| formula | symmetry | case | method | remark | result |
|---|---|---|---|---|---|
| SrTiO$_{3}$–SrSnO$_{3}$ perovskite superlattice with (111) orientation | - | 2 and 2 cation planes in turn, stress-free, space group Pc, pseudocubic axes a ≤ b ≤ c | r²SCAN+rVV10 | not checked against measurements; omits the quantum motion that keeps real SrTiO3 non-polar | average Ti polar off-centering along a 0.010 angstrom; mean Ti polar displacement along the b axis 0.003 angstrom; mean Ti polar displacement along the c axis 0.003 angstrom; point-charge polarization with formal ionic charges 0.2 μC/cm² |
| gas-phase dissociative electron attachment e⁻ + ScH(OMe)2 → ScH(OMe)⁻ + OCH3 | - | - | CCSD(T)//ωB97X-D3(BJ) | not checked against measurements; spin-contaminated | reaction threshold energy from thermochemistry at 0 K 4.50 eV |
| Si dangling-bond defect of the N_2O≡Si type near the interface of Si$_{4}$O$_{5}$N$_{2}$ on Si(001) | - | 4.1 Å into the amorphous Si4O5N2 from interface 1, total charge 0, reaction: Si-H → bare Si + H on a nearby anion | HISS | one path at one site in one model; an end point may not be fully relaxed; the path dips below its start; not checked against measurements | total-energy change from initial to final state 0.41 eV |
| gaseous MoHCl2 | - | name: dichlorohydridomolybdenum | binary-encounter-Bethe (BEB) theory on Hartree-Fock orbitals with an ωB97M-V threshold | not checked against measurements; Hartree-Fock's electronic state may differ from DFT's | peak electron-impact TICS 11.0 Å²; peak position of the electron-impact ionization cross section 72 eV |
| gaseous V(NtBu)F3 | - | - | PBE0-D3(BJ) | - | magnitude of the dipole moment 3.99 D; ε$_{HOMO}$ -8.52 eV; calculated HOMO-LUMO separation 5.92 eV; ZPVE 352.2 kJ mol⁻¹; standard-state entropy at 298 K 440 J/(mol K); ω of the strongest IR band (harmonic) 780 cm⁻¹ |
| zinc-blende GeSi | F-43m | interstitial F, ordered model, charge -1, no free-carrier scattering, 1e20 defects/cm³ | PBEsol (partly with r²SCAN force constants) + T-matrix and Boltzmann transport | the same calculation in r2SCAN missed its lab check on dopants that give free carriers; the real, disordered material conducts heat much less well | lattice thermal conductivity (T = 300 K, boundary mean free path Λ$_{b}$ = 20 nm) 8.23 W/m·K; lattice thermal conductivity (T = 300 K, boundary mean free path Λ$_{b}$ = 100 nm) 18.6 W/m·K; lattice thermal conductivity (T = 300 K, boundary mean free path Λ$_{b}$ = 1000 nm) 39.1 W/m·K |
| CH$_{3}$CH$_{2}$C(ads) → CH$_{3}$CHC(ads) + H(ads) on the Ir(211) surface | - | - | harmonic transition-state theory on r²SCAN+rVV10//rev-vdW-DF2 | the same calculation in rev-vdW-DF2 missed its lab check on barriers | log10 of the forward rate coefficient in s⁻¹ at 200 °C 9.7; log10 of the forward rate coefficient in s⁻¹ at 300 °C 10.2; log10 of the forward rate coefficient in s⁻¹ at 400 °C 10.6; log10 of the reverse reaction rate per site in s⁻¹ at unit coverages and 300 °C 6.0 |
| ZrNi4Zn | F-43m | r2SCAN structure | PBEsol + Boltzmann transport with a constant mean free path | the same calculation in r2SCAN missed its lab check | ordinary low-field Hall coefficient R$_{H}$ at 295 K (negative for electrons) 3.13 ×10⁻¹⁰ m³/C |
| the gas-phase reaction SiCl2(NHMe2) → SiCl2 + HNMe2 | - | - | PBE0-D3(BJ) | not checked against measurements | DH_298 (bond dissociation enthalpy) 122.8 kJ mol⁻¹; molar reaction entropy Δ_rS_m at 298 K and 1 bar 170 J/(mol K) |
| Ru(0001), with a quarter layer of O in hcp hollows (2×2) | - | C atom (in CH3; bonded to 3 H, and to 3 Ru of the surface) of reacted AlHMe2 (split into CH4Al (on O and Ru) and CH3 (on Ru)), coverage 0.99 per nm² | r²SCAN ΔSCF on r²SCAN+rVV10 geometries | not checked against measurements; other products may be lower | core-level C 1s binding-energy shift (relative to C bonded to 3 H and Al in gaseous AlHMe2, after adding the adsorbate-free surface's work function) -0.57 eV; initial-state part of the C 1s shift (relative to C bonded to 3 H and Al in gaseous AlHMe2, after adding the adsorbate-free surface's work function) 2.78 eV; final-state (screening) part of the C 1s shift (relative to C bonded to 3 H and Al in gaseous AlHMe2, after adding the adsorbate-free surface's work function) -3.35 eV |
| an adlayer of atomic O on Ni-terminated δ-Ni2Si(100) (axes b < a < c) | - | 1.05 nm² cell | RPBE//rev-vdW-DF2 | not checked against measurements | average formation energy per adsorbate with respect to O$_{2}$ gas, 1.0 adsorbates/nm² -2.31 eV; average formation energy per adsorbate with respect to O$_{2}$ gas, 3.8 adsorbates/nm² -2.27 eV; average formation energy per adsorbate with respect to O$_{2}$ gas, 5.7 adsorbates/nm² -2.16 eV |
| HfO$_{2}$ (monoclinic, (001) orientation) on SiO$_{2}$ (amorphous) | - | O atom (bonded to 2 Hf at 1.91 to 1.99 Å with an angle of 158°; 2.6 Å from the defect's centre; 0.6 Å into the monoclinic HfO2 from the interface) at an O vacancy with added 2 H (charge -2; 1.2 Å into the monoclinic HfO2 from the interface) in a stack | HSE06 ΔSCF | atoms' shifts narrowly missed their lab check; one small model of the interface | O 1s XPS peak shift on the binding-energy scale, measured from the mean position inside the defect-free monoclinic-phase HfO$_{2}$ -1.71 eV |
| InGaZnO$_{4}$ in a low-density amorphous state at 5.24 g/cm³ | - | O atom (bonded to 1 In, 2 Ga and 1 Zn; 3.98 Å from the defect) at an O vacancy (charge 0; the missing O was bonded to 2 In and 2 Zn; nearest metals In at 1.8 Å, In at 2.2 Å, Zn at 2.5 Å and Zn at 2.6 Å) | HSE06 on r²SCAN geometries | such values missed their lab check; a learned potential made the glass | ¹⁷O C_Q -2.48 MHz |
| bare rutile TiO2(110) | - | reaction Ti(CF3COO)4* + 4 H* (on O) → Ti vacancy holding 4 H + Ti(CF3COO)4(g) at a top Ti atom (originally bonded to 5 O), 1.15 nm² cell | rev-vdW-DF2//r²SCAN+rVV10 | not checked against measurements; a state may be metastable; crowded by its periodic images; sensitive to the slab's thickness | energy required for desorption of the etch product 3.52 eV |
| sapphire (aluminum(III) oxide) | - | $\mathrm{H_{i}}$–$\mathrm{V_{O}}$, ground-state structure at each charge state q | DD-r²SCAN | not checked against measurements | lowest eigenvalue of the elastic dipole tensor in charge state -1, with the Fermi level at the VBM (positive for lattice expansion) -4.0 eV; middle of the three eigenvalues of the elastic dipole P, charge state q = -1, Fermi level pinned at the VBM, P > 0 for expansion 7.1 eV; highest elastic dipole principal value for the defect with charge -1, Fermi level at the top of the valence band (expansion positive) 20.7 eV |
| rock-salt tin antimonide | - | - | RPBE + Boltzmann transport with electron-phonon scattering | the same calculation in r2SCAN missed its lab check on Hall coefficients for a constant mean free path; without dispersion, so weakly bound layers or chains may lie too far apart; the phonons aren't converged | ordinary low-field Hall coefficient R$_{H}$ at 295 K (negative for electrons) -1.26 ×10⁻¹⁰ m³/C; 295 K carrier Hall mobility (phonon scattering only) 8.8 cm²/(V s) |
| gallium monoarsenide | F$\bar{4}$3m, no. 216 | B_Ga at the (110) APB, after lateral translation from the ideal structure, q = 0, ΔE = E(defect at fault) − E(defect in bulk) | r²SCAN (VASP) | not checked against measurements; the reference site may not be converged | E$_{site}$ at d = 0.9 Å from the fault center (neighbors: 1 Ga, 3 As) -0.260 eV; segregation energy at a site with 4 arsenic neighbours, 3.0 Å from the fault centre 0.080 eV; segregation energy at a site with 4 arsenic neighbours, 5.0 Å from the fault centre -0.043 eV; segregation energy at a site with 4 arsenic neighbours, 7.0 Å from the fault centre 0.056 eV |
| AlN(10-10), with one OH on each top Al and one H on each top N | - | Mo atom (in ClMoO2; bonded to 2 O and Cl, and to 2 O of the surface) of the adsorbed product of the step O-H* + MoO2Cl2 → O-MoO2Cl* + HCl, coverage 1.08 per nm² | r²SCAN ΔSCF on r²SCAN+rVV10 geometries | its lab check passed, but had no case like this; the surface is metastable, as it has a lower form; its calibration, in a metal, may not carry over; the product may have lower forms; less sure, as electrons probably drifted into a level that the hole pulls down; functionals disagree widely; less sure for a transition metal in a compound | Mo 3d5/2 XPS peak position on a binding-energy scale zeroed at the adsorbate-free surface's vacuum level and calibrated with one measured line 237.37 eV |
| the gas-phase reaction LiF → Li + F | - | - | a collision-limit estimate on CCSD(T)//PBE0-D3(BJ) | not checked against measurements | log10(k∞,max/s⁻¹) at 200 °C -47.4; log10(k∞,max/s⁻¹) at 300 °C -36.4; log10(k∞,max/s⁻¹) at 400 °C -28.7 |
| elemental silicon | - | $\mathrm{Nb_{i}}$ defect, charge 0, spin 1/2, about C3v symmetry, nucleus: Si with 4 Si at 2.32 to 2.48 Å and 1 Nb at 2.46 Å, 2.46 Å from the atom with the most spin, mean of 3 alike | hybrid DFT (HSE06) | sensitive to the k-mesh; rough, as it's sensitive to the k-mesh; the isotropic part lacks core polarization | smallest-magnitude principal value of the ²⁹Si hyperfine tensor 10.7 MHz; intermediate-magnitude principal value of the ²⁹Si hyperfine tensor 12.1 MHz; ²⁹Si A-tensor eigenvalue of greatest magnitude 12.4 MHz |
| bare Mo(110) | - | Cl atom (bonded to 3 Mo of the surface) of reacted MoO2Cl2 (split into ClMo (on Mo), 2 × O (on Mo) and Cl (on Mo)), coverage 0.89 per nm² | r²SCAN on r²SCAN+rVV10 geometries | other products may be lower | atoms-in-molecules (AIM) charge on Cl in the ground state -0.61 e; Bader atomic charge q(Cl) in the core-hole final state, hole charge counted -0.10 e; number of electrons gained by the adsorbate on core-hole formation from Bader analysis, which overestimates the charge transfer 0.55 |
| moly disilicide | I4/mmm, no. 139 | cleavage along the (001) plane, C11b structure, cleaved between layers 1.33 Å apart, both surfaces Si-terminated | DFT (r2SCAN) | - | traction at a rigid opening displacement of 1.4 Å 18.7 GPa; traction at a rigid opening displacement of 1.9 Å 8.02 GPa; traction at a rigid opening displacement of 2.6 Å 2.69 GPa; traction at a rigid opening displacement of 3.6 Å 0.72 GPa |
| wurtzite beryllium monoxide | P6$_{3}$mc, no. 186 | O vacancy, q = +2, defect density 1×10²⁰ cm⁻³, without phonon-carrier scattering, orientational average | r²SCAN + T-matrix and Boltzmann transport | this method missed its lab check on dopants that give free carriers; the defect's scattering is probably a little low; a lower structure may have been missed; this charge state may not be the stable one | lattice thermal conductivity (T = 300 K, boundary mean free path Λ$_{b}$ = 20 nm) 39.0 W/m·K; lattice thermal conductivity (T = 300 K, boundary mean free path Λ$_{b}$ = 100 nm) 77.7 W/m·K; lattice thermal conductivity (T = 300 K, boundary mean free path Λ$_{b}$ = 1000 nm) 123 W/m·K |
| an As dangling bond (backed by two Ga) near the interface of Al2O3 on As-terminated GaAs(001) | - | 0.7 Å into the GaAs from interface 1, the upper As-terminated (001) face of GaAs against Al2O3, total charge 0, reaction: among the atoms of As• + HF, a step that breaks As-As, O-Al and F-H and forms As-H, As-As and Al-F | r²SCAN+rVV10 | one path at one site in one model; a more direct path may be much lower; may include a change elsewhere in the stack; the start was held apart, and is no minimum; not checked against measurements | E$_{a}$,fwd 0.27 eV |